Calculated properties

[RPBE] single adsorbed Mo atom on Mo(110) surface-alloyed with Au to 25% of the top layer (remark: not checked against measurements; a lower route may have been missed; the adatom is metastable, as it's lower once it enters or rearranges the surface; the added element's arrangement is assumed): hopping diffusion barrier in the easiest direction = 1.212 eV, barrier for exchange with a surface atom = 1.232 eV
[a collision-limit estimate on ωB97M-V//PBE0-D3(BJ) with Lindemann falloff] gas-phase reaction Al(acac)I2 → AlI2 + acac, acac: acetylacetonate (remark: not checked against measurements): log10 of an upper bound on the rate constant in s⁻¹ (300 °C, in 100 Pa of N2) = -30.4
[r2SCAN meta-GGA] N_O defect in a-In-Ga-Zn-O with a cation ratio of In:Ga:Zn = 5:1:3, where the removed O had bonds to Zn (1.99 and 2.12 Å) and In (2.08 and 2.19 Å) (remark: a learned potential made the glass; not checked against measurements, and a related check on crystals missed; a single hole may be bound too weakly; one site in one model; may include the glass's own relaxation): effective correlation energy U = 0.20 eV
[r2SCAN-D4//ωB97X-D3(BJ)] dipolar dissociation (DD) channel e⁻ + InH2I → I⁻ + [InH2]⁺ + e⁻ (gas phase) (remark: not checked against measurements): thermochemical threshold energy at 0 K = 6.82 eV